DFT results

## ordered RbBr<sub>0.5</sub>Cl<sub>0.5</sub> (space group P4/mmm)
PET-MAD-S 1.6 (machine-learned potential) results
volume: 33.0 Å³ per atom

## Nb<sub>2</sub>TaC<sub>3</sub> (space group P-6m2)
PET-OMAD-S (machine-learned potential) results
lowest optical phonon at the zone centre (negative if imaginary): 108.5 cm⁻¹